DFT (PBE) gives YTaO4 (space group C2/m) (-3% uniaxial strain along [100], other dimensions held) a strain-induced change in total energy of 10.80 meV/atom and an axial stress under uniaxial loading (tensile positive) of -7.239 GPa.

PBE+D3(BJ) predicts that Ga1 In3 S2 Se2 (space group P3m1) has an orientationally averaged effective hole mass (harmonic average) of 0.178 mₑ, an arithmetic mean of the Voigt and Reuss shear moduli of 15.78 GPa, a Young's modulus (Voigt–Reuss–Hill average) of 39.99 GPa, a c11 of 71.80 GPa and a c12 of 23.50 GPa.

PET-OMat-S (machine-learned potential) predicts that Al1 Bi1 In3 P3 (space group Amm2) (remark: doubtful: it relaxed to a cell whose proportions differ from the given one's by over 8%; without LO-TO splitting) has a highest-frequency Γ mode without LO–TO splitting of 351 cm-1.

DFT (PBE) predicts that NaCl-type yttrium monosulphide has a DOS near EF (about ±0.2 eV) of 0.460 states/eV per atom and an average band velocity magnitude at EF of 8.636 10⁵ m/s.

DFT (PBE) gives hexagonal close-packed yttrium (-1.2% (0001) biaxial strain) a minimum optical phonon frequency ω_min at the Γ point (imaginary modes negative) of 84.69 cm-1.

GW (G₀W₀@PBE) predicts that InAlPAs (space group Pmm2) has a calculated direct band gap of 1.569 eV.

DFT (PBE) predicts that PbTaNb2O6 (space group Amm2) (remark: doubtful) has a DOS near EF (about ±0.2 eV) of 0.333 states/eV per atom.

DFT (PBEsol) gives Pb1 Si1 Sn2 (space group Pmm2) (uniaxial [010] strain of +1.5%) a V/N of 32.4 A^3/atom.

DFT (PBEsol) gives Ti5 Zr1 (space group P-6m2) (uniaxial [11-20] strain of +3%) a DOS near EF (about ±0.2 eV) of 1.097 states/eV per atom, a strain-induced change in total energy of 5.300 meV/atom and an axial stress under uniaxial loading (tensile positive) of 2.619 GPa.

AM05 gives O7 Ta1 Y3 (space group Cmme) (remark: doubtful: it includes the strain energy of another functional's geometry) a ΔEf of -3.26 eV atom⁻¹.

PET-OMat-S (machine-learned potential) gives Cr1 Mn2 Sn1 (space group Fm-3m) a minimum optical phonon frequency ω_min at the Γ point (imaginary modes negative) of 119.3 cm-1.

rVV10 predicts that Sn4C9Si3 (space group P3m1) (at 4 GPa) has a V/N of 12.7 A^3/atom.